PBEsol predicts that randomly placed Pt atoms on Cu sites in Cu [Fm-3m] (12.0 per 100 lattice sites) has a shortest Pt–Pt distance of 2.60 Å, a closest Pt···Cu contact of 2.50 Å and a shortest Cu–Cu distance of 2.45 Å.